Computed values

| Formula | Symmetry | Case | Method | Remark | Result |
|---|---|---|---|---|---|
| rubidium hexaiodotellurate (Rb2TeI6) | Fm-3m | p-type transport | r2SCAN with spin–orbit coupling | The undoped crystal's own electrons and holes change the coefficient by 10 μV/K or more up to 10¹⁸ per cm³ at 900 K, and the second set's often at heavier doping and lower temperature too. Those values hang on the gap, and on giving electrons and holes the same relaxation time. r2SCAN usually makes a gap too narrow. HSE06 gives these bands a gap of 1.51 eV | highest power factor over relaxation time (300 K) 18 ×10¹⁰ W/(m K² s); highest power factor over relaxation time (600 K) 28 ×10¹⁰ W/(m K² s); highest power factor over relaxation time (900 K) 30 ×10¹⁰ W/(m K² s) |
| hexagonal Sb2Te | P-3m1 | p-type transport | r2SCAN with spin–orbit coupling | The undoped crystal's own electrons and holes change the coefficient by 10 μV/K or more up to 10¹⁹ per cm³ at 300 K, up to 10²⁰ at 600 K and up to 10²⁰ at 900 K, and the second set's often at heavier doping and lower temperature too. Those values, of which some even have their sign reversed, hang on the gap, and on giving electrons and holes the same relaxation time. r2SCAN usually makes a gap too narrow | highest power factor over relaxation time (with a coefficient of at least 100 microvolt per K, 300 K) 13 ×10¹⁰ W/(m K² s); highest power factor over relaxation time (with a coefficient of at least 100 microvolt per K, 600 K) 24 ×10¹⁰ W/(m K² s) |